Computed values

PBEsol+DMFT predicts that a neutral vacant sulfur site (site 4 of 4) in Cu$_{4}$MnSi$_{2}$S$_{7}$ (space group #1) (simulation box of 28 atoms) has a largest long-lived d-shell local moment in the paramagnetic state of 4.799 μ_B and a largest instantaneous d-shell magnetic moment of 4.820 μ_B.
PBEsol+DMFT gives a substitutional cobalt impurity at the indium site (site 1 of 2) in InSb (space group #63) (x_Co = 16.7%) a largest long-lived d-shell local moment in the paramagnetic state of 0.465 μ_B and a largest instantaneous d-shell magnetic moment of 1.470 μ_B.
PBEsol+DMFT gives CoNi$_{2}$Zn (space group #166) a largest long-lived d-shell local moment in the paramagnetic state of 0.993 μ_B, a largest instantaneous d-shell magnetic moment of 1.667 μ_B and a mass enhancement factor of 2.301.
PBEsol+DMFT predicts that a substitutional tin impurity at the aluminum site in Cr$_{2}$AlC (space group #166) (1/7 substitution) has a largest long-lived d-shell local moment in the paramagnetic state of 0.523 μ_B and a largest instantaneous d-shell magnetic moment of 1.973 μ_B.
PBEsol+DMFT gives TiV$_{2}$N (space group #129) a largest long-lived d-shell local moment in the paramagnetic state of 0.342 μ_B, a largest instantaneous d-shell magnetic moment of 1.918 μ_B and a mass enhancement factor of 1.338.
PBEsol+DMFT gives Mn$_{3}$In$_{2}$Al (space group #10) a largest long-lived d-shell local moment in the paramagnetic state of 3.322 μ_B and a largest instantaneous d-shell magnetic moment of 3.506 μ_B.
PBEsol+DMFT predicts that Cs$_{2}$Fe$_{2}$I$_{5}$Br (space group #8) has a largest long-lived d-shell local moment in the paramagnetic state of 3.814 μ_B and a largest instantaneous d-shell magnetic moment of 3.843 μ_B.
PBEsol+DMFT gives Re substituting for Mn in MnB (space group Cmcm) (1 in 12) a largest long-lived d-shell local moment in the paramagnetic state of 1.446 μ_B and a largest instantaneous d-shell magnetic moment of 2.337 μ_B.
PBEsol+DMFT predicts that a substitutional germanium impurity at the chromium site in B1 CrN (1/16 substitution) (remark: not the ground state) has a largest long-lived d-shell local moment in the paramagnetic state of 2.838 μ_B and a largest instantaneous d-shell magnetic moment of 3.057 μ_B.
PBEsol+DMFT gives ZrNiBi (space group Cmcm) a largest long-lived d-shell local moment in the paramagnetic state of 0.047 μ_B, a largest instantaneous d-shell magnetic moment of 1.038 μ_B and a mass enhancement factor of 1.076.
PBEsol+DMFT gives a substitutional scandium impurity at the calcium site in CaCuO$_{2}$ (space group #123) (1/8 substitution) a largest long-lived d-shell local moment in the paramagnetic state of 0.135 μ_B and a largest instantaneous d-shell magnetic moment of 0.725 μ_B.
PBEsol+DMFT predicts that Ta$_{6}$FeAlGa (space group #174) has a largest long-lived d-shell local moment in the paramagnetic state of 0.124 μ_B, a largest instantaneous d-shell magnetic moment of 1.726 μ_B and a mass enhancement factor of 1.049.